Crystal  Space group  Method  Remark  C11 [GPa]  C12 [GPa]  C44 [GPa]
bcc elemental silver  -  PET-MAD-S 1.6 (machine-learned potential)  -  75.48  83.86  55.19
cubic Li2CuP  Fm-3m, no. 225  vdW-DF-cx  doubtful: the cell is unstable against strain in DFT  29.73  74.03  73.67